- InGaV2O8 (#12): WC hole mass (harmonic mean over directions) 1.886 m_e
- W4Nb3Mo (#8): r²SCAN+D3(BJ) volume 16.3 Å³/atom